First-principles data

We ran PET-OMat-S+D3(BJ) (machine-learned potential) on InTe (indium monotelluride) [P6̄m2, hexagonal] ((0001) in-plane biaxial strain of -0.75%) and found that its E(ε) − E(0) is 0.692 meV atom⁻¹ and its mean biaxial stress (tension positive) is -0.442 GPa.

We ran PET-OMat-S+D3(BJ) (machine-learned potential) on InGaAs₂ [P3m1, trigonal] ((112̄0) in-plane biaxial strain of +1.5%) and found that its E(ε) − E(0) is 4.327 meV atom⁻¹ and its mean biaxial stress (tension positive) is 1.718 GPa.

We ran rigid-ion Morse (force field) on SrCaZrTiO₆ [I4̄, tetragonal] (-2% axial strain in the [100] direction) and found that its E(ε) − E(0) is 3.328 meV atom⁻¹ and its tension-positive uniaxial stress is -4.223 GPa.

When TiSi2O6 [C222] (+1% biaxial strain in the (001) plane) is calculated with PET-OMat-S+D3(BJ) (machine-learned potential), the E(ε) − E(0) is 0.998 meV atom⁻¹ and the mean biaxial stress (tension positive) is 1.024 GPa.

When WGeSi₂O₈ [C2/m, monoclinic] (+0.5% axial strain in the [010] direction) is calculated with DFT-PBE, the E(ε) − E(0) is 0.267 meV atom⁻¹ and the tension-positive uniaxial stress is 1.874 GPa.

When Sr₂LaNbO₆ [Pmm2, orthorhombic] ((001) in-plane biaxial strain of -3%) is calculated with DFT-PBEsol, the E(ε) − E(0) is 11.44 meV atom⁻¹ and the mean biaxial stress (tension positive) is -3.731 GPa.

We ran SevenNet-0 (machine-learned potential) on Fe₂Co₃Ni₃ [Pmmm, orthorhombic] ((001) in-plane biaxial strain of +3%) and found that its E(ε) − E(0) is 8.607 meV atom⁻¹ and its mean biaxial stress (tension positive) is 3.899 GPa.

We ran optB88-vdW on SnGeTe₂ [Pmn2₁, orthorhombic] ((010) in-plane biaxial strain of +1.6%) and found that its E(ε) − E(0) is 3.211 meV atom⁻¹ and its mean biaxial stress (tension positive) is 0.973 GPa.